Calculated properties

Crystal  Space group  Case  Functional  Result
Ga$_2$Al$_3$P$_3$As$_2$  R3m  +1.5% biaxial strain in the (0001) plane  PET-OMat-S (machine-learned potential)  strain energy per atom 4.988 meV per atom; direction-averaged in-plane stress σ$_{ip}$ (positive for tension) 2.374 GPa
BaCaF$_2$Br$_2$  R3m  -  PBEsol0  theoretical band gap E$_g$ 6.65 eV
NaMnBi  P4/nmm  +0.75% biaxial strain in the (110) plane  r2SCAN  electron band mass 1.01 m0
La$_2$CrNiO$_6$  Fm$\bar{3}$m  -  r2SCAN  magnetic moment 0.40 μB/atom